* clean GaAs(110) surface, surface As atom (bonded to Ga, and to N of the adsorbate; 0.1 Å above the adsorbate-free surface's top heavy atom) beside reacted NF3 (split into FN (on As and Ga) and 2 × F (on Ga)), coverage = 0.74/nm2: PBEsol ΔSCF on r2SCAN+rVV10 geometries (remark: its lab check passed, but had no case like this; other products may be lower; less sure, as electrons probably drifted into a level that the hole pulls down) As 3d5/2 binding energy shift relative to the substrate peak 0.68 eV